Simulation summary

Within vdW-DF-C09, FePd (P3m1) is found to have a magnetic moment of 1.56 μB/atom. As measured, FePd (disordered fcc, Fm-3m) has a saturation moment per atom of 1.5 μB (298 K, atomically disordered).